compound  symmetry  system  theory  remark  result
Ge3SSeTe4  P3m1, trigonal  keeping the Hf3SSeTe4 lattice  r2SCAN+rVV10  doubtful: this method may have relaxed the cell to another structure than the given one  density of states within about 0.2 eV of the Fermi level 0.727 states/eV per atom
Pt2NiCuAl2  R3m  +4.5% shear strain between [1-100] and [11-20]  PBEsol  -  density of states within about 0.2 eV of the Fermi level 0.518 states/eV per atom; energy relative to the unstrained cell 0.180 meV/atom; shear stress 0.102 GPa
Mn2B2Si  Cmmm, orthorhombic  -  PBEsol  -  density of states within about 0.2 eV of the Fermi level 0.522 states/eV per atom
Hf3NbCN3  P3m1, trigonal  keeping the Hf3ZrCN3 lattice  HSE06  -  density of states within about 0.2 eV of the Fermi level 0.191 states/eV per atom
Ta2WSiC4  P3m1, trigonal  (0001)-plane biaxial strain: -1.6%  OFR2  -  density of states within about 0.2 eV of the Fermi level 0.485 states/eV per atom; energy relative to the unstrained cell 7.137 meV/atom; mean in-plane stress, positive in tension -5.492 GPa
LaCoGa3  I4mm, tetragonal  -  HSE06  -  density of states within about 0.2 eV of the Fermi level 0.585 states/eV per atom
TaB  Cmcm, orthorhombic  uniaxial [001] strain of +1.5%  mTASK  -  density of states within about 0.2 eV of the Fermi level 0.181 states/eV per atom; mean Fermi velocity 7.227 10⁵ m/s
CaZn2Al  R-3m  -  r²SCAN  -  density of states within about 0.2 eV of the Fermi level 0.401 states/eV per atom; mean Fermi velocity 7.523 10⁵ m/s; Drude plasma energy (mean over directions) 5.857 eV; Drude plasma energy (in the basal plane) 6.352 eV; Drude plasma energy (along c) 4.715 eV; resistivity times mean free path, ρλ (mean over directions) 12.32 10⁻¹⁶ Ω m²
Li3Cu  Fm-3m  -  rMS-RPBEl  -  density of states within about 0.2 eV of the Fermi level 0.368 states/eV per atom; mean Fermi velocity 7.418 10⁵ m/s
Ta2TiWC2  P3m1, trigonal  -  HSE06  -  density of states within about 0.2 eV of the Fermi level 0.170 states/eV per atom
HfNiGe  P6_3mc, hexagonal  -  WC  -  density of states within about 0.2 eV of the Fermi level 0.247 states/eV per atom
PtCoO2  R-3m, rhombohedral  sheared by +4.5% between the [1-100] and [11-20] axes  rev-vdW-DF2  -  density of states within about 0.2 eV of the Fermi level 0.202 states/eV per atom; mean Fermi velocity 5.519 10⁵ m/s; energy relative to the unstrained cell 6.785 meV/atom; shear stress 4.725 GPa
MoNi2Al  P4/mmm  on the lattice of MoRu2Al  r²SCAN  -  density of states within about 0.2 eV of the Fermi level 1.054 states/eV per atom; mean Fermi velocity 3.190 10⁵ m/s
La2InSi  Amm2  -  BEEF-vdW  -  density of states within about 0.2 eV of the Fermi level 1.048 states/eV per atom; mean Fermi velocity 2.137 10⁵ m/s
MgScAg2  Fm-3m  on the lattice of MgScCu2  PBEsol  -  density of states within about 0.2 eV of the Fermi level 0.547 states/eV per atom; mean Fermi velocity 5.789 10⁵ m/s; Drude plasma energy (mean over directions) 5.778 eV; resistivity times mean free path, ρλ (mean over directions) 9.442 10⁻¹⁶ Ω m²
Nb5VMo2  C2, monoclinic  uniaxial [100] strain of -4.5%  mBEEF  -  density of states within about 0.2 eV of the Fermi level 0.913 states/eV per atom; energy relative to the unstrained cell 18.00 meV/atom; uniaxial stress, positive in tension -9.293 GPa
MgLa2Ag  Fm-3m, cubic  -  OFR2  -  density of states within about 0.2 eV of the Fermi level 1.240 states/eV per atom; mean Fermi velocity 2.914 10⁵ m/s
LiCu3  Pmm2, orthorhombic  -  PBEsol  -  density of states within about 0.2 eV of the Fermi level 0.332 states/eV per atom; shear modulus (Hill average) 41.41 GPa; Young's modulus (Hill average) 110.5 GPa; Drude plasma energy (mean over directions) 7.438 eV; resistivity times mean free path, ρλ (mean over directions) 8.018 10⁻¹⁶ Ω m²; Poisson's ratio (Hill average) 0.334
LaPd2Pt2Ag  Imm2, orthorhombic  keeping the SrPd2Pt2Ag lattice  PBEsol  -  density of states within about 0.2 eV of the Fermi level 0.750 states/eV per atom
InGaAl2N3Sb  Pm  on the lattice of InGaAl2N3As  WC  -  density of states within about 0.2 eV of the Fermi level 0.202 states/eV per atom
HfTiTaPd  P4mm, tetragonal  -  HSE06  -  density of states within about 0.2 eV of the Fermi level 0.685 states/eV per atom; mean Fermi velocity 4.910 10⁵ m/s
ZrTiSe4  P2/m, monoclinic  uniaxial [010] strain of -1%  rVV10  -  density of states within about 0.2 eV of the Fermi level 0.216 states/eV per atom; energy relative to the unstrained cell 0.720 meV/atom; uniaxial stress, positive in tension -0.948 GPa
Ti2Se  P6_3/mmc, hexagonal  (0001)-plane biaxial strain: -1.2%  LAK  -  density of states within about 0.2 eV of the Fermi level 0.609 states/eV per atom; energy relative to the unstrained cell 2.573 meV/atom; mean in-plane stress, positive in tension -2.309 GPa
Mn2Ga2S5  P-3m1, trigonal  -  LDA  not the ground state; doubtful  density of states within about 0.2 eV of the Fermi level 0.332 states/eV per atom